the Ta-W compound TaW (R3̄m, no. 166) was studied in MS2, where its density of states within about 0.2 eV of the Fermi energy equals 1.085 states/eV per atom and its ⟨vF⟩ equals 5.002 10⁵ m/s. cubic AlP was studied in DFT (LDA) (remark: without LO-TO splitting), where its highest optical phonon frequency at Γ equals 444 cm⁻¹. Experimentally, AlP (F-43m) has a zone-centre TO phonon of 439 cm⁻¹ (sphalerite, 298 K).